Simulation summary

With DFT (LDA), we obtain for perovskite SrTiO₃ with 4 Sr replaced by Ca in a supercell of 8 formula units (one quasi-random cell, (001) film at -2% biaxial strain, space group P42mc) (remark: not checked against measurements; for one orientation of the dopants) an average in-plane stress (tensile positive) of -4.5 GPa.